{"compound": "Al3 In1 P4", "space_group": "#215", "system": "Be-on-Al substitution, ordered compound, μi set to the pure elements", "method": "HSE", "remark": "not checked against measurements", "defect formation energy at mid-gap [eV]": 1.11, "equilibrium charge state for a mid-gap Fermi level [e]": -1, "E_form at the VBM (q = 0) [eV]": 2.05, "E_form at the VBM (q = -1) [eV]": 2.31}
{"compound": "Zn₂SnO₄ (P₄₁₂₂) with 25% of the Sn sites occupied by Ta (3.1×10²¹ cm⁻³)", "system": "neutral dopants in a periodic supercell, undoped r2SCAN lattice parameters, without SOC", "method": "TASK on r2SCAN geometries", "remark": "not checked against measurements; dopant states pin the Fermi level, so the carrier count is an estimate", "valence-band shift ΔEv relative to the undoped crystal, aligned at the host cores [eV]": -0.131, "remaining spectral weight at the top of the valence band [%]": 96, "Ta share of the VB edge [%]": 0.3, "conduction-band shift ΔEc relative to the undoped crystal, aligned at the host cores [eV]": 0.111, "retained spectral weight at the conduction band minimum (CBM) [%]": 92, "projection of the CBM state onto Ta [%]": 2.0}